First-principles data

## InP (F-43m), ordered alloy with Ga on 1 of 4 In sites, neutral In3GaP4 cell of symmetry P-43m, in shear on (111) along [11-2], other stresses relaxed
r2SCAN results
true shear stress (at 21% shear strain): 4.27 GPa
true shear stress (at 24.5% shear strain): 4.61 GPa
true shear stress (at 28% shear strain): 4.90 GPa
true shear stress (at 31.5% shear strain): 5.10 GPa
true shear stress (at 35% shear strain): 5.22 GPa
true shear stress (at 38.5% shear strain): 5.29 GPa

## InGaZnO₄ (amorphous, quench rate = 3 K/ps), 12 non-hydroxyl O atoms (those within 4 Å of the defect) at interstitial H (charge -1; as a hydroxyl; nearest metals Zn at 2.4 Å, Ga at 2.5 Å, In at 2.6 Å, In at 2.7 Å and Zn at 3.0 Å)
r2SCAN results
remark: not checked against measurements; a learned potential made the glass; it may ionize in a larger cell; metals trap two of the electrons, and in HSE06 such forms are almost never as stable as charge +1; includes a lasting rearrangement of the glass; without the cell's charged background, about 0.2 eV higher per unit of positive charge
mean initial-state O 1s binding-energy shift (relative to the same atoms without the defect): 0.23 eV

## NbCl₂⁻ formation by electron attachment to gas-phase NbCl₃ with loss of a neutral chlorine atom
r2SCAN-D4//ωB97X-D3(BJ) results
remark: not checked against measurements; a ground state's spin is unsure
thermochemical threshold energy at 0 K: 3.46 eV

## vacancy-compensated Sc-doped Pca2₁ Hf₀.₅Zr₀.₅O₂, Sc on 12.5% of cation sites and vacancies on 3.12% of O sites, biaxially strained (0%) (001) film, one Hf₁₄Zr₁₄Sc₄O₆₂ special quasi-random supercell, monodomain state, direction 1 the long axis and direction 3 the polar axis, with P measured from fluorite
PBEsol results
remark: not checked against measurements
elastic constant C44: 66 GPa
elastic constant C55: 58 GPa
elastic constant C66: 89 GPa